First-principles data

r2SCAN meta-GGA run on monoclinic Pd₂Pt₂W (No. 12) finished: mean distance from W to its 12 nearest neighbours = 2.759 Å